First-principles data

Within PET-OMAD-S (machine-learned potential), cubic LiZrPdAl (F-43m) is found to have a longitudinal wave velocity of the polycrystalline aggregate of 5.485 km s⁻¹, an aggregate shear-wave velocity V_S of 2.941 km s⁻¹ and an elastic Debye temperature θ_D of 390.1 K. orthorhombic GaAl5P3As3 (Pmm2) was studied in r²SCAN, where its longitudinal wave velocity of the polycrystalline aggregate equals 6.670 km s⁻¹, its aggregate shear-wave velocity V_S equals 3.836 km s⁻¹ and its elastic Debye temperature θ_D equals 455.3 K. Within DFT-LDA, tetragonal MgZnBe2Se4 (I-4) is found to have a longitudinal wave velocity of the polycrystalline aggregate of 5.090 km s⁻¹, an aggregate shear-wave velocity V_S of 2.751 km s⁻¹ and an elastic Debye temperature θ_D of 339.1 K. monoclinic Cs2ScAlTe4 (C2) was studied in GGA-PBEsol, where its longitudinal wave velocity of the polycrystalline aggregate equals 2.148 km s⁻¹, its aggregate shear-wave velocity V_S equals 1.176 km s⁻¹ and its elastic Debye temperature θ_D equals 113.3 K. Within GGA-PBEsol, orthorhombic RuMo3CN (Imm2) is found to have a longitudinal wave velocity of the polycrystalline aggregate of 6.697 km s⁻¹, an aggregate shear-wave velocity V_S of 3.296 km s⁻¹ and an elastic Debye temperature θ_D of 483.3 K. cubic Hf3Sb (Pm-3n) was studied in PET-MAD-S 1.6 (machine-learned potential), where its longitudinal wave velocity of the polycrystalline aggregate equals 3.818 km s⁻¹, its aggregate shear-wave velocity V_S equals 2.039 km s⁻¹ and its elastic Debye temperature θ_D equals 244.6 K. Within GGA-PBEsol, orthorhombic LaAuZn2Ga (Imm2) is found to have a longitudinal wave velocity of the polycrystalline aggregate of 3.689 km s⁻¹, an aggregate shear-wave velocity V_S of 1.646 km s⁻¹ and an elastic Debye temperature θ_D of 205.2 K. triclinic PbCd5Te2S4 (P1) was studied in GGA-PBEsol, where its longitudinal wave velocity of the polycrystalline aggregate equals 3.034 km s⁻¹, its aggregate shear-wave velocity V_S equals 1.343 km s⁻¹ and its elastic Debye temperature θ_D equals 147.3 K. Within r²SCAN, monoclinic NbV7Ru4 (Cm) is found to have a longitudinal wave velocity of the polycrystalline aggregate of 6.690 km s⁻¹, an aggregate shear-wave velocity V_S of 3.511 km s⁻¹ and an elastic Debye temperature θ_D of 489.3 K. Within GGA-PBEsol, orthorhombic Ca2IrPtN2 (Pmmm) is found to have a longitudinal wave velocity of the polycrystalline aggregate of 4.895 km s⁻¹, an aggregate shear-wave velocity V_S of 2.643 km s⁻¹ and an elastic Debye temperature θ_D of 346.2 K. cubic Cr2Pt (Fd-3m) was studied in PET-OMat-S (machine-learned potential), where its longitudinal wave velocity of the polycrystalline aggregate equals 5.071 km s⁻¹, its aggregate shear-wave velocity V_S equals 2.558 km s⁻¹ and its elastic Debye temperature θ_D equals 365.2 K. monoclinic Ta2NbRu6Pt3 (C2/m) was studied in GGA-PBEsol, where its longitudinal wave velocity of the polycrystalline aggregate equals 5.887 km s⁻¹, its aggregate shear-wave velocity V_S equals 3.361 km s⁻¹ and its elastic Debye temperature θ_D equals 455.6 K. tetragonal Nb2IrPt5 (I4/mmm) was studied in GGA-PBEsol, where its longitudinal wave velocity of the polycrystalline aggregate equals 4.923 km s⁻¹, its aggregate shear-wave velocity V_S equals 2.514 km s⁻¹ and its elastic Debye temperature θ_D equals 338.0 K. monoclinic YCuZn (C2/m) was studied in GGA-PBEsol, where its longitudinal wave velocity of the polycrystalline aggregate equals 4.259 km s⁻¹, its aggregate shear-wave velocity V_S equals 1.983 km s⁻¹ and its elastic Debye temperature θ_D equals 253.7 K. Within GGA-PBEsol, tetragonal NbVPt3Zn (I4/mmm) is found to have a longitudinal wave velocity of the polycrystalline aggregate of 5.062 km s⁻¹, an aggregate shear-wave velocity V_S of 2.739 km s⁻¹ and an elastic Debye temperature θ_D of 372.6 K. Within GGA-PBEsol, monoclinic Cd5ZnSe3STe2 (Cm) is found to have a longitudinal wave velocity of the polycrystalline aggregate of 3.583 km s⁻¹, an aggregate shear-wave velocity V_S of 1.697 km s⁻¹ and an elastic Debye temperature θ_D of 186.2 K.